| Compound | Symmetry | System | Functional | Remark | Result |
|---|---|---|---|---|---|
| Mg2CdZnO4 | #121 | - | PBEsol | - | bulk modulus B0 121 GPa |
| Ga2Al2BAs5 (11-20) surface | #160 | 7.8 Å thick | OFR2 | - | electron affinity χ 4.1 eV |
| Y3Cu2In3 | #189 | - | r2SCAN | - | near-Fermi-level density of states (DOS, window half-width ≈ 0.2 eV) 0.537 states/eV per atom |
| Hg10SSeTe8 | #1 | neutral interstitial O atom (O_i), 40-atom cell, μi = μi(pure element) | PBEsol | - | ΔEf -0.5 eV |
| α-PbO2-type SnO2 | Pbcn | Cd substituting for Sn, 1 in 8 | LDA | - | net spin magnetic moment per cell 2 μB; largest local spin magnetic moment μ_spin 0.227 μB |
| TaWS4 | #187 | neutral vacancy on the S sublattice (VS) (next to 3 Ta), 24-site supercell | rev-vdW-DF2 | - | near-Fermi-level density of states (DOS, window half-width ≈ 0.4 eV) 0.256 states/eV per atom |
| Sc4ZrZn | #123 | Ag dopant on a Zn site (AgZn), 1/4 substitution | BEEF-vdW | - | near-Fermi-level density of states (DOS, window half-width ≈ 0.4 eV) 1.434 states/eV per atom |
| Mg5Pt2 (001) surface | #15 | 11.2 Å thick | r2SCAN+D3(BJ)+SOC | doubtful: it includes the strain energy of another functional's geometry | surface formation energy 1.6 J/m² |